TASK run on V_O defect in the vicinity of the interface between Al2O3 and the In-terminated (001) surface of InP, 0.1 Å into the amorphous Al2O3 from interface 1, the upper cation-terminated (001) face of InP against Al2O3 (remark: one site in one model; shallow levels aren't counted; includes a wider rearrangement of the stack; a lower structure may be missing) finished: equilibrium charge state with E_F = E_VBM of InP = 2 e, stable defect charge state at E_F = E_C of InP = -1 e
HSE run on V_O defect in the vicinity of the interface between HfO2 and the In-terminated (001) surface of InP, 1.2 Å into the amorphous HfO2 from interface 1, the upper cation-terminated (001) face of InP against HfO2, at a site bonded to 2 Hf + 1 In (remark: one site in one model; shallow levels aren't counted; a nearby site is lower; a lower state of another sort isn't counted; a lower structure may be missing) finished: equilibrium charge state with E_F = E_VBM of InP = 2 e, stable defect charge state at E_F = E_C of InP = 0.00 e